First-principles data

With HSE12, we obtain for Nb$_{6}$PdW in I4/mmm a computed band gap of 0.00 eV.

Calculations on BaPb$_{3}$(0001) in R-3m (film thickness 14.3 Å) with r²SCAN yield an avg. NN distance r$_{NN}$ of 3.370 Å, a geometric slab thickness excluding atomic radii of 11.27 Å and a shortest interatomic distance d$_{min}$ of 3.176 Å.

With GGA-PBEsol, we obtain for AgCu$_{8}$Pt$_{3}$ in Pmmm a density of states within about 0.4 eV of the Fermi energy of 0.462 states/eV per atom.

With r²SCAN, we obtain for KO$_{3}$Zr in C2/m a volume of 14.5 A^3/atom.

With r2SCAN-L, we obtain for Ga6Al2N7P in P3m1 a density of states within about 0.4 eV of the Fermi energy of 0.042 states/eV per atom.

With HSE, we obtain for a neutral barium-site vacancy (3-fold site) in AgBa$_{2}$Sr in R3m (28 atoms per supercell) a density of states within about 0.4 eV of the Fermi energy of 1.023 states/eV per atom.

Calculations on a neutral Pd vacancy (next to 2 Ca, 2 Nb and 8 Pd) in CaNbPd6 in P4/mmm (32-atom cell, from the pure elements) with optB88-vdW (remark: doubtful: it includes the strain energy of another functional's geometry) yield a defect formation energy of 1.69 eV.

Calculations on a neutral sulfur-site vacancy in aphthitalite (K$_{3}$NaO$_{8}$S$_{2}$) (28 atoms per supercell) with GGA-PBEsol yield an average outward displacement of the defect's nearest neighbors of -0.211 Å and a max. displacement of host atoms of 0.365 Å.